DFT results

GaCd2Mg [Cmcm, orthorhombic]
functional: HSE
electronic density of states near the Fermi level (within about 0.4 eV): 0.258 states/eV per atom

Al2Sc [P63/mmc, hexagonal]
functional: HSE
electronic density of states near the Fermi level (within about 0.4 eV): 0.466 states/eV per atom

Ag2RuSc3 [P4/mmm, tetragonal], neutral Ru monovacancy, 24-atom cell
functional: WC
electronic density of states near the Fermi level (within about 0.4 eV): 0.845 states/eV per atom

Hf3TaSb4 [R3]
functional: mBEEF
electronic density of states near the Fermi level (within about 0.4 eV): 0.377 states/eV per atom

IrTiSi [Pnma, orthorhombic], neutral Si monovacancy, 24-atom cell
functional: GGA-PBEsol
remark: doubtful: the average over energy may be far from the value at the Fermi level itself, and can even change the other way
electronic density of states near the Fermi level (within about 0.4 eV): 0.648 states/eV per atom

CrNbCN [P4/mmm], P substituting for N, 1 in 8
functional: HSE
electronic density of states near the Fermi level (within about 0.4 eV): 0.276 states/eV per atom
cell spin magnetic moment: 0.000 μ_B
largest local spin magnetic moment μ_spin: 2.793 μ_B

CuNi2Co [I-4m2, tetragonal], neutral Ni monovacancy (site 1 of 2), 36-atom cell
functional: r²SCAN
electronic density of states near the Fermi level (within about 0.4 eV): 0.923 states/eV per atom
spin polarization around the Fermi energy: -68.11 %
cell spin magnetic moment: 28.5 μ_B
largest local spin magnetic moment μ_spin: 2.059 μ_B

AlTa2ZrC2 [P63/mmc, hexagonal], neutral C monovacancy, 48-atom cell
functional: GGA-PBEsol
remark: doubtful: the average over energy may be far from the value at the Fermi level itself, and can even change the other way
electronic density of states near the Fermi level (within about 0.4 eV): 0.295 states/eV per atom

Mo8WNb2 [C2/m, monoclinic]
functional: rev-vdW-DF2
electronic density of states near the Fermi level (within about 0.4 eV): 0.546 states/eV per atom

CaNi2Cu4 [I4/mmm]
functional: WC
electronic density of states near the Fermi level (within about 0.4 eV): 0.668 states/eV per atom

Al9NiRu2Ti4 [P4mm, tetragonal], substitutional Hf on the Ti site (site 4 of 4), 1 in 8
functional: GGA-PBEsol
electronic density of states near the Fermi level (within about 0.4 eV): 0.666 states/eV per atom

InAg3Mg2 [Cmmm, orthorhombic]
functional: HSE
electronic density of states near the Fermi level (within about 0.4 eV): 0.190 states/eV per atom

Zr3RuRh2 [P-3m1], Hf substituting for Zr (next to 5 Rh and 3 Ru), 1 in 18
functional: GGA-PBEsol
electronic density of states near the Fermi level (within about 0.4 eV): 0.856 states/eV per atom

AuF2 [Cmce, orthorhombic], substitutional Zn on the Au site, 1 in 8
functional: HSE06+D3(BJ)
electronic density of states near the Fermi level (within about 0.4 eV): 0.199 states/eV per atom

ordered MoAs0.75P0.25 [Pm, monoclinic], neutral P monovacancy, 32-atom cell
functional: GGA-PBEsol
electronic density of states near the Fermi level (within about 0.4 eV): 0.647 states/eV per atom

In2AuNi2 [P4/mbm, tetragonal]
functional: r²SCAN
electronic density of states near the Fermi level (within about 0.4 eV): 0.490 states/eV per atom

C15 ZrMo2 [Fd-3m]
functional: N12-SX
electronic density of states near the Fermi level (within about 0.4 eV): 0.392 states/eV per atom

Al2GaAu3 [P21/m, monoclinic]
functional: rMS-RPBEl
electronic density of states near the Fermi level (within about 0.4 eV): 0.265 states/eV per atom

SrLaCoH6 [F-43m], Fe substituting for Co, 1 in 8
functional: HISS
electronic density of states near the Fermi level (within about 0.4 eV): 0.121 states/eV per atom
spin polarization around the Fermi energy: 37.38 %
cell spin magnetic moment: 14.58 μ_B
largest local spin magnetic moment μ_spin: 1.671 μ_B

Zn2ZrSc [Fm-3m, cubic], neutral Sc monovacancy, 32-atom cell
functional: DFT-LDA
electronic density of states near the Fermi level (within about 0.4 eV): 0.863 states/eV per atom

La2InGe2 [P4/mbm], Pb substituting for In, 1 in 6
functional: HSE
electronic density of states near the Fermi level (within about 0.4 eV): 0.370 states/eV per atom

L12 PtFe3 [Pm-3m, cubic], substitutional vanadium on the Pt site, 1 in 8
functional: r²SCAN
remark: doubtful
electronic density of states near the Fermi level (within about 0.4 eV): 0.888 states/eV per atom
spin polarization around the Fermi energy: -68.67 %
cell spin magnetic moment: 70.24 μ_B
largest local spin magnetic moment μ_spin: 3.062 μ_B

MoP2 [Cmc21, orthorhombic], substitutional As on the P site (5-fold site), 4.17% As
functional: DFT-LDA
electronic density of states near the Fermi level (within about 0.4 eV): 0.184 states/eV per atom

Cu12Al3Ti [Fmm2, orthorhombic]
functional: r²SCAN
electronic density of states near the Fermi level (within about 0.4 eV): 0.294 states/eV per atom
mixing energy relative to TiCu3 and AlCu3 in the Pmmn structure: 8.914 meV per atom

W7Ta [P-4m2, tetragonal], substitutional Zr on the Ta site, 1 in 4
functional: GGA-PBEsol
electronic density of states near the Fermi level (within about 0.4 eV): 0.546 states/eV per atom

PtSn2TiS8 [P2/m, monoclinic]
functional: r²SCAN
electronic density of states near the Fermi level (within about 0.4 eV): 0.157 states/eV per atom

Cr3Si-type RhNb3, substitutional Ti on the Nb site, 1 in 24
functional: HSE
electronic density of states near the Fermi level (within about 0.4 eV): 0.526 states/eV per atom

RbNaHgF6 [P312], neutral F interstitial, 27-atom cell
functional: r²SCAN
remark: doubtful: the average over energy may be far from the value at the Fermi level itself, and can even change the other way
electronic density of states near the Fermi level (within about 0.4 eV): 0.468 states/eV per atom

Hf2NbC3 [P-3m1], Sc substituting for Nb, 1 in 4
functional: BEEF-vdW
electronic density of states near the Fermi level (within about 0.4 eV): 0.204 states/eV per atom

BiTi7 [I4/mmm, tetragonal], neutral Ti monovacancy (next to 2 Bi and 10 Ti), 32-atom cell
functional: HSE
electronic density of states near the Fermi level (within about 0.4 eV): 0.742 states/eV per atom

ordered Sc3In0.5Ga0.5 [P4/mmm, tetragonal], substitutional Nb on the Sc site (next to 4 In and 8 Sc), 1 in 24
functional: HSE
electronic density of states near the Fermi level (within about 0.4 eV): 1.060 states/eV per atom

ZnPtBa [P63/mmc, hexagonal], substitutional La on the Ba site, 1 in 8
functional: r2SCAN+SOC
remark: doubtful
electronic density of states near the Fermi level (within about 0.4 eV): 0.453 states/eV per atom